[ωB97M-V/SMD//B3LYP-D4] SiF3-CH=CH2 Si-C bond cleaved by OH⁻ in water (cluster model of an as-made or plasma-treated low-k film), 3 further explicit waters, etchant at 1 mol/L, associative path (remark: this method missed its lab check): effective activation Gibbs energy at 25 °C (maximum rise above the lowest preceding minimum, reactants included) = 130.0 kJ/mol, log10 of the Eyring rate constant per bond (s⁻¹) at 25 °C and 1 M etchant = -10.0, dilute-limit log k at 25 °C (k = second-order Eyring rate constant per bond in M⁻¹ s⁻¹) = 0.8
[ωB97M-V/C-PCM//B3LYP-D4] aqueous Si–Si bond cleavage in Si(SiH3)2F-SiH3 (a cluster model of silicon) by H2O with the assistance of H3PO4, 3 further explicit waters, etchant at 1 mol/L, an alternative to the lowest path found, associative path (remark: this method missed its lab check): effective activation Gibbs energy at 25 °C (maximum rise above the lowest preceding minimum, reactants included) = 132.1 kJ/mol